First-principles data

* Si(111) slab with H atoms on the remaining surface sites, band of the bend of SiH bonded to three Si (4 modes per cell) at the reacting site before the step SiH2Cl2(g) → SiHCl2* + H* (at two neighbouring top atoms (bare Si and bare Si)), 1.2 nm² per periodic cell: rev-vdW-DF2 intensity-weighted mean harmonic frequency 603 cm^-1
* amorphous SiO2 after drying (1.4 free OH/nm², with strained, exposed Si), band of the umbrella of CH3 bonded to Si (3 modes per cell) at the reacting site after the step O-H* + SiMe3(NMe2) → O-SiMe3* + HNMe2, 1.5 nm² per periodic cell: rev-vdW-DF2 (remark: such values missed their lab check in r2SCAN+rVV10; one small patch, and a learned potential made the glass; the product may have lower forms) intensity-weighted mean harmonic frequency 1240 cm^-1